Calculated properties

| crystal | system | theory | remark | result |
|---|---|---|---|---|
| InGaZnO4 (amorphous, OH coverage 6.9 nm⁻²) | reaction OH* + HCOOH → O2CH* + H2O (surface group's replacement), lateral cell size 1.16 nm² | r2SCAN+rVV10 | one patch of a glass that a learned potential made | reaction zero-point energy change ΔZPE (infinitely separated reactants to infinitely separated products) -0.08 eV |
| clean (110) surface of RuO2 | reaction Ti(NMe2)4 → Ti(NMe2)3* + NMe2* (dissociative adsorption), lateral cell area of 1.18 nm² | r2SCAN+rVV10 | other bonds change too; r2SCAN+rVV10's magnetism here may be an artefact | zero-point vibrational energy (ZPVE) correction to the reaction energy of the product relative to the separated reactants -0.02 eV |
| Ge(111), with one Br on each top Ge atom | etch step (*Ge)3GeBr + HF(g) → (*Ge)2GeBrF + *GeH (HF breaking the Ge-Ge back bond), 1.25 nm² cell | r2SCAN+rVV10 | other bonds change too; the product probably lies well above its usual form | change in zero-point energy from the separated reactants to the product 0.01 eV |
| hydrogen-terminated silicon (111) with one Si-H bond per top-layer atom | etch step (*Si)3SiH + Br(g) → (*Si)3Si• + HBr(g) (Br• taking H), 1.15 nm² slab model | r2SCAN+rVV10 | without the halogen atom's spin-orbit coupling | ZPVE term in ΔE_r (sep. reactants → sep. products) -0.05 eV |
| chlorinated m-HfO2(-111) with 9.2 Cl/nm² | ligand transfer Cl* + HCOOH → HCOO* + HCl, which hands HCOO to a top Hf atom (originally bonded to 4 O and 3 Cl), A = 1.31 nm² per surface cell | r2SCAN+rVV10 | a far lower form of the product probably exists; includes the strain of a crowded layer; the product has a lower form | zero-point correction to ΔE_r, non-interacting reactants to non-interacting products -0.14 eV |
| sp²-bonded amorphous BN | reaction B-N + HBr → B-Br + H-N of one molecule with one B-N bond, for cleavage of one 1.48 Å bond chosen for its low final-state energy, with attack on B bound to 3 N and the leaving N bridging 3 B at 102° and 143° to the cleaved bond | r2SCAN+rVV10 | the glass is a bond-switching model; other bonds change too; the molecule splits at another bond first | ZPE correction to the reaction energy (from the gas-phase molecule and pristine glass) 0.18 eV |
| non-crystalline WO3 | reaction W-O + H2O → W-OH + H-O of one molecule with one W-O bond, scissile bond of 1.84 Å chosen to give a low-energy product, attacked W center 4-fold coordinated by O, departing O 2-fold by W with a bond angle of 122° | r2SCAN+rVV10 | a learned potential made the glass; its cells are open ones, with large voids | ZPE correction to the reaction energy (from the gas-phase molecule and pristine glass) 0.02 eV |
| (110) CuCl | ligand transfer Cl* + Zn(CH3)2 → CH3* + ZnCl(CH3), which hands CH3 to a top Cu atom (originally bonded to 3 Cl), A = 1.60 nm² per surface cell | r2SCAN+rVV10 | the product has a lower form; the whole slab distorted, so it may not be the real surface | zero-point correction to ΔE_r, non-interacting reactants to non-interacting products 0.02 eV |
| 4H-SiC(0001) slab whose top-layer Si atoms are each capped with a single H | etch step (*C)Si(OH)3 + H2O(g) → *CH + Si(OH)4(g) (H2O breaking the last Si-C back bond; once the site has reacted with 2 H2O), 0.98 nm² slab model | r2SCAN+rVV10 | may include the relief of strain in an etched pit; on the hexagonally stacked one of this polytype's two terraces | ZPVE term in ΔE_r (sep. reactants → sep. products) 0.05 eV |
| amorphous Al2SiO5 | reaction Al-O + HBr → Al-Br + H-O of one molecule with one Al-O bond, at one 1.92 Å bond picked for a low transition state and for a low product, with the attacked Al bonded to 5 O, and the leaving O to 3 Al at angles of 124° and 127° to the bond | r2SCAN+rVV10 | a learned potential made the glass; other bonds change too | ZPE correction to the reaction energy (from the gas-phase molecule and pristine glass) 0.16 eV |
| AlN(0001) with H background coverage around the reaction site | reaction Ga(C2H5)3(g) + NH2* → NH(Ga(C2H5)2)* + C2H6(g) (exchange with a surface group; the two bonds swap partners) at a surface Al atom, H coverage of 3/4 monolayer, adjacent Al-H group, surface supercell of 1.00 nm² | r2SCAN+rVV10 | the surface rearranged as it relaxed | change in the reaction energy on including ZPE, for separated reactants going to separated products -0.07 eV |
| bare (001) face of beta-phase Mo2N | etch step ClF3(g) → Cl (on 2 Mo) + 3 F (each on 1 Mo) (ClF3 breaking its Cl-F bond), A = 1.44 nm² per surface cell | r2SCAN+rVV10 | its electronic state is in doubt; r2SCAN+rVV10's magnetism here may be an artefact; the surface is metastable, as it has a lower form | zero-point vibrational energy correction to the reaction energy, separated reactants to product 0.03 eV |